Calculated properties

1. Sc2GaAlN4 (space group I-4): HSE06 calculated band gap 4.0 eV
2. CaBAsO5 (space group P3121): HSE06 calculated band gap 5.2 eV
3. BaSr3SeTe3 (space group Amm2), biaxial ε_∥ = -1%, (010) plane: TPSSh calculated band gap 2.3 eV
4. C20H20S2 (space group P-1), pressurized to 2 GPa: HISS calculated band gap 3.4 eV